First-principles data

According to r2SCAN+rVV10, the ligand transfer O* + Hhfac → O-H* + hfac*, which hands hfac to a top Ca atom (originally bonded to 5 O) on clean CaO(100) slab (lateral cell area of 1.37 nm²) has a length of the new O-Ca bond in the product of 2.49 Å and a length of the new H-O bond in the product of 0.97 Å.